Simulation summary

Calculations on Hf3Zr3MnSn2 (space group P-62m, #189) with r2SCAN yield a saturation magnetic polarisation J_s of 0.17 T and a spin polarization at E_F of 36 %.
With r2SCAN, we obtain for trititanium aluminide (space group Pm-3n, #223) a saturation magnetic polarisation J_s of 0.12 T and a spin polarization at E_F of 23 %.
Calculations on Ba3SrPt2O9 (space group P-3m1) with r2SCAN yield a saturation magnetic polarisation J_s of 0.10 T and a spin polarization at E_F of -100 %.
Calculations on CuMn2S4 (space group Fd-3m, #227) with r2SCAN yield a saturation magnetic polarisation J_s of 0.67 T and a spin polarization at E_F of 100 %.
With r2SCAN, we obtain for La2IrAl3 (space group P63/mmc) a saturation magnetic polarisation J_s of 0.024 T and a spin polarization at E_F of 47 %.
Calculations on Y2Sc4Ga3C3 (space group C2/c) with r2SCAN yield a saturation magnetic polarisation J_s of 0.058 T and a spin polarization at E_F of -31 %.
With r2SCAN, we obtain for Ni2Pd8Zn (space group C2/m, #12) a saturation magnetic polarisation J_s of 0.29 T and a spin polarization at E_F of -62 %.
Calculations on Mn5Nb(PO4)6 (space group P1, #1) with r²SCAN+U yield a saturation magnetic polarisation J_s of 0.15 T.
With r2SCAN, we obtain for CrRh12Ir3 (space group P4/mmm, #123) a saturation magnetic polarisation J_s of 0.089 T and a spin polarization at E_F of 5 %.
With r2SCAN, we obtain for Ti2RhGa (space group P4/mmm, #123) a saturation magnetic polarisation J_s of 0.27 T and a spin polarization at E_F of 13 %.
With r2SCAN, we obtain for Y3ZnC (space group Pm-3m) a saturation magnetic polarisation J_s of 0.10 T and a spin polarization at E_F of -77 %.
With r2SCAN, we obtain for Nb3Fe8Cu (space group R3m, #160) a saturation magnetic polarisation J_s of 1.14 T and a spin polarization at E_F of 18 %.
With r²SCAN+U, we obtain for K2NaPuF6 (space group P21/c) a saturation magnetic polarisation J_s of 0.34 T.
With r2SCAN, we obtain for EuNi2Cu3 (space group P6/mmm, #191) a saturation magnetic polarisation J_s of 0.90 T and a spin polarization at E_F of 65 %.
Calculations on MnPd9Te2 (space group P4/mmm, #123) with r2SCAN yield a saturation magnetic polarisation J_s of 0.28 T and a spin polarization at E_F of -10 %.
Calculations on K4BiPu3O12 (space group I4/mmm) with r2SCAN yield a saturation magnetic polarisation J_s of 0.18 T.
Calculations on USnO (space group P4/nmm, #129) with r2SCAN yield a saturation magnetic polarisation J_s of 0.51 T and a spin polarization at E_F of 75 %.
With r²SCAN+U, we obtain for KCaPuBr6 (space group P-31c) a saturation magnetic polarisation J_s of 0.17 T.
With r2SCAN, we obtain for La6IrAg2 (space group P21/c, #14) a saturation magnetic polarisation J_s of 0.044 T and a spin polarization at E_F of -3 %.
With r²SCAN+U, we obtain for Ag3PuI2Cl6 (space group C2/m, #12) a saturation magnetic polarisation J_s of 0.10 T and a spin polarization at E_F of 44 %.
With r2SCAN, we obtain for SrTcF6 (space group R-3, #148) a saturation magnetic polarisation J_s of 0.34 T.
Calculations on Ni2MnSe6 (space group C2/m, #12) with r²SCAN+rVV10 yield a saturation magnetic polarisation J_s of 0.21 T and a spin polarization at E_F of 55 %.
With r²SCAN+U, we obtain for LiAgPuCl6 (space group P-31c, #163) a saturation magnetic polarisation J_s of 0.21 T.
Calculations on TiCrGe (space group P-62m, #189) with r2SCAN yield a saturation magnetic polarisation J_s of 0.45 T and a spin polarization at E_F of 6 %.